Computed values

* AcScUO6 (P-31c): r2SCAN 3d orbital population per Sc atom (occupied states) 1.2, occupied Sc 3d band center relative to the valence band maximum -2.29 eV, 6d orbital population per Ac atom (occupied states) 0.9, occupied Ac 6d band center relative to the valence band maximum -2.43 eV, 5f orbital population per Ac atom (occupied states) 0.4, occupied Ac 5f band center relative to the valence band maximum -1.76 eV